When the reactant complex of the gas-phase ligand exchange Co(CH2CHCH2)(CO)3 + Al(CH3)3 → Co(CH3)(CO)3 + Al(CH2CHCH2)(CH3)2 (singlet) is calculated with r²SCAN-D4//ωB97X-D3(BJ) (remark: not checked against measurements), the 298 K enthalpy referenced to the isolated reactants is -25.4 kJ mol⁻¹.
We ran PW6B95-D3(BJ)//ωB97X-D3(BJ) on the product complex of the gas-phase protolysis Ru(CH3)Cp(CO)2 + N2H4 → Ru(NH2NH)(CH3)(CO)2 + CpH (in the singlet electronic state) (remark: not checked against measurements) and found that its 298 K enthalpy referenced to the isolated reactants is 71.2 kJ mol⁻¹.
When an intermediate of the gas-phase ligand exchange TiF4 + Ga(CH3)3 → Ti(CH3)F3 + Ga(CH3)2F (singlet, with both the old and the new bonds) is calculated with r²SCAN-D4//ωB97X-D3(BJ) (remark: not checked against measurements), the 298 K enthalpy referenced to the isolated reactants is -7.8 kJ mol⁻¹.
We ran PW6B95-D3(BJ)//ωB97X-D3(BJ) on the reactant complex (RC) of the protolysis MoO(CH3O)Cl3(g) + CH3OH(g) → MoO(CH3O)2Cl2(g) + HCl(g) (in the singlet electronic state) (remark: not checked against measurements) and found that its 298 K enthalpy referenced to the isolated reactants is -62.1 kJ mol⁻¹.
We ran r²SCAN-D4//ωB97X-D3(BJ) on the post-reaction complex of the gas-phase protolysis HfCl3F + HCl → HfCl4 + HF (in the singlet electronic state) (remark: not checked against measurements) and found that its 298 K enthalpy referenced to the isolated reactants is -3.6 kJ mol⁻¹.
When an intermediate of the gas-phase ligand exchange Nb((CH3)3CN)(N(CH3)2)3 + SiH2I2 → Nb((CH3)3CN)(N(CH3)2)2I + SiH2IN(CH3)2 (total spin 0, having both the existing and the new bonds) is calculated with PW6B95-D3(BJ)//ωB97X-D3(BJ) (remark: not checked against measurements), the 298 K enthalpy referenced to the isolated reactants is -55.3 kJ mol⁻¹.
When the reactant complex (RC) of the protolysis WOF4(g) + CH3CH2OH(g) → WO(CH3CH2O)F3(g) + HF(g) (in the singlet electronic state) is calculated with PW6B95-D3(BJ)//ωB97X-D3(BJ) (remark: not checked against measurements), the 298 K enthalpy referenced to the isolated reactants is -86.4 kJ mol⁻¹.
When the product complex of the gas-phase ligand exchange RuOF4 + AlH(CH3)2 → RuH(O)F3 + Al(CH3)2F (singlet) is calculated with r²SCAN-D4//ωB97X-D3(BJ) (remark: not checked against measurements), the 298 K enthalpy referenced to the isolated reactants is -330.3 kJ mol⁻¹.
When the reactant complex of the gas-phase ligand exchange MoH2(EtCp)2 + AlH3 → MoH3(EtCp) + AlH2(EtCp) (singlet) is calculated with PBE0-D3(BJ)//ωB97X-D3(BJ) (remark: not checked against measurements), the 298 K enthalpy referenced to the isolated reactants is -111.1 kJ mol⁻¹.
We ran PW6B95-D3(BJ)//ωB97X-D3(BJ) on an intermediate of the gas-phase oxidative addition RhH(PF3)3 + H2 → RhH3(PF3)3 (singlet, with both the old and the new bonds) (remark: not checked against measurements) and found that its 298 K enthalpy referenced to the isolated reactants is -21.7 kJ mol⁻¹.
When an intermediate complex in the ligand exchange Co(CH2CHCH2)(CO)3 + TiCl4 → CoCl(CO)3 + Ti(CH2CHCH2)Cl3 in the gas phase (total spin 0, having both the existing and the new bonds) is calculated with PW6B95-D3(BJ)//ωB97X-D3(BJ) (ωB97X-V for some structures) (remark: not checked against measurements), the 298 K enthalpy referenced to the isolated reactants is 25.7 kJ mol⁻¹.
When the reactant complex of the gas-phase abstraction Ru(EtCp)(dmpd) + F → Ru(cyclo[C(CH2CH2)CHCHCHCH])(dmpd) + HF (doublet; dmpd: 2,4-dimethylpentadienyl) is calculated with ωB97M-V//ωB97X-D3(BJ) (remark: not checked against measurements), the 298 K enthalpy referenced to the isolated reactants is -245.7 kJ mol⁻¹.
When the product complex (PC) for the silylation Ga(CH3)3(g) + Si2Cl6(g) → Ga(SiCl3)(CH3)2(g) + SiCl3CH3(g) (in the singlet electronic state) is calculated with PBE0-D3(BJ)//ωB97X-D3(BJ) (remark: not checked against measurements), the 298 K enthalpy referenced to the isolated reactants is -89.3 kJ mol⁻¹.
We ran ωB97M-V//ωB97X-D3(BJ) on the reactant complex of the gas-phase protolysis WH2Cp2 + HBr → WH2CpBr + CpH (in the singlet electronic state) (remark: not checked against measurements) and found that its 298 K enthalpy referenced to the isolated reactants is -33.5 kJ mol⁻¹.
When the reactant complex of the gas-phase abstraction Sc(acac)3 + CH3 → Sc(CH3C(O)CHC(CH2)O)(acac)2 + CH4 (doublet; acac: acetylacetonate) is calculated with r²SCAN-D4//ωB97X-D3(BJ) (remark: not checked against measurements), the 298 K enthalpy referenced to the isolated reactants is -7.7 kJ mol⁻¹.
When the product complex of the gas-phase protolysis Rh(MeCp)(chd) + HI → Rh(chd)I + MeCpH (singlet; MeCpH: 1-methylcyclopentadiene, chd: 1,3-cyclohexadiene) is calculated with PW6B95-D3(BJ)//ωB97X-D3(BJ) (remark: not checked against measurements), the 298 K enthalpy referenced to the isolated reactants is -47.1 kJ mol⁻¹.
When the reactant complex of the gas-phase ligand exchange Ir(EtCp)(CO)2 + Al(CH3)3 → Ir(CH3)(CO)2 + Al(EtCp)(CH3)2 (in the singlet electronic state) is calculated with ωB97M-V//ωB97X-D3(BJ) (remark: not checked against measurements), the 298 K enthalpy referenced to the isolated reactants is -70.5 kJ mol⁻¹.
We ran ωB97M-V//ωB97X-D3(BJ) on the product complex formed when Nb(N(CH3)2)5 is protonolyzed by H2O2 in the gas phase to Nb(N(CH3)2)4(OOH) and HN(CH3)2 (in the singlet electronic state) (remark: not checked against measurements) and found that its 298 K enthalpy referenced to the isolated reactants is -127.0 kJ mol⁻¹.
When the product complex of the gas-phase ligand exchange AlHF2 + SiH4 → AlH2F + SiH3F (singlet) is calculated with PBE0-D3(BJ)//ωB97X-D3(BJ) (remark: not checked against measurements), the 298 K enthalpy referenced to the isolated reactants is 12.4 kJ mol⁻¹.
When the prereaction complex for the ligand exchange Al(C2H5)F2(g) + Zn(C2H5)2(g) → Al(C2H5)2F(g) + Zn(C2H5)F(g) (in the singlet electronic state) is calculated with r²SCAN-D4//ωB97X-D3(BJ) (remark: not checked against measurements), the 298 K enthalpy referenced to the isolated reactants is -77.4 kJ mol⁻¹.
When the product complex of the gas-phase ligand exchange Ta(CH3)4Cl + Al(CH3)3 → Ta(CH3)5 + Al(CH3)2Cl (singlet) is calculated with PW6B95-D3(BJ)//ωB97X-D3(BJ) (remark: not checked against measurements), the 298 K enthalpy referenced to the isolated reactants is -49.3 kJ mol⁻¹.
When the gas-phase GaHF2 + BH3 ligand-exchange product complex before dissociation into GaH2F and BH2F (in the singlet electronic state) is calculated with r²SCAN-D4//ωB97X-D3(BJ) (remark: not checked against measurements), the 298 K enthalpy referenced to the isolated reactants is -153.0 kJ mol⁻¹.
We ran PW6B95-D3(BJ)//ωB97X-D3(BJ) on the gas-phase NbF5 + SiCl(CH3)3 ligand-exchange product complex before dissociation into NbClF4 and SiF(CH3)3 (in the singlet electronic state) (remark: not checked against measurements) and found that its 298 K enthalpy referenced to the isolated reactants is -69.4 kJ mol⁻¹.
When the product complex of the gas-phase ligand exchange Co(tmeda)Cl2 + Zn(C2H5)2 → Co(tmeda)(C2H5)Cl + Zn(C2H5)Cl (quartet; tmeda: tetramethylethylenediamine) is calculated with PBE0-D3(BJ)//ωB97X-D3(BJ) (remark: not checked against measurements), the 298 K enthalpy referenced to the isolated reactants is -41.7 kJ mol⁻¹.
We ran PBE0-D3(BJ)//ωB97X-D3(BJ) on the reactant complex (RC) of the protolysis ScBr3(g) + PH3(g) → Sc(PH2)Br2(g) + HBr(g) (in the singlet electronic state) (remark: not checked against measurements) and found that its 298 K enthalpy referenced to the isolated reactants is -97.1 kJ mol⁻¹.
When the reactant complex of the gas-phase protolysis In(NH2)2Cl + NH3 → In(NH2)3 + HCl (singlet) is calculated with ωB97M-V//ωB97X-D3(BJ) (remark: not checked against measurements), the 298 K enthalpy referenced to the isolated reactants is -86.9 kJ mol⁻¹.
When the reactant complex of the gas-phase ligand exchange Ta((CH3)3CN)(N(CH3)2)3 + AlH(CH3)2 → TaH((CH3)3CN)(N(CH3)2)2 + Al(N(CH3)2)(CH3)2 (in the singlet electronic state) is calculated with ωB97M-V//ωB97X-D3(BJ) (remark: not checked against measurements), the 298 K enthalpy referenced to the isolated reactants is -159.8 kJ mol⁻¹.
We ran ωB97M-V//ωB97X-D3(BJ) on the product complex of the gas-phase reaction Hf(N(CH3)2)3Cp + SiH(NH2)3 → HfH(N(CH3)2)3 + Si(NH2)3(cyclo[CHCHCHCHCH]) (singlet; second reactant: a molecular model of a hydride on nitride; surface modeled: silicon nitride) (remark: not checked against measurements) and found that its 298 K enthalpy referenced to the isolated reactants is 60.2 kJ mol⁻¹.
When the precursor complex for gas-phase protolysis, CoCl2 + CH3CH(CH3)OH → Co(CH3CH(CH3)O)Cl + HCl (spin quartet) is calculated with r²SCAN-D4//ωB97X-D3(BJ) (remark: not checked against measurements), the 298 K enthalpy referenced to the isolated reactants is -96.3 kJ mol⁻¹.
When the prereaction complex for the ligand exchange BH(CH3)2(g) + AlH3(g) → BH2CH3(g) + AlH2(CH3)(g) (in the singlet electronic state) is calculated with PBE0-D3(BJ)//ωB97X-D3(BJ) (remark: not checked against measurements), the 298 K enthalpy referenced to the isolated reactants is -131.0 kJ mol⁻¹.
We ran PBE0-D3(BJ)//ωB97X-D3(BJ) on the reactant complex for abstraction by H from Al(N(CH3)2)3 in the gas phase, yielding Al(CH3NCH2)(N(CH3)2)2 and H2 (doublet spin state) (remark: not checked against measurements) and found that its 298 K enthalpy referenced to the isolated reactants is -109.9 kJ mol⁻¹.
We ran r²SCAN-D4//ωB97X-D3(BJ) on the post-reaction complex of the gas-phase protolysis HfH2F2 + H2 → HfH3F + HF (in the singlet electronic state) (remark: not checked against measurements) and found that its 298 K enthalpy referenced to the isolated reactants is 213.4 kJ mol⁻¹.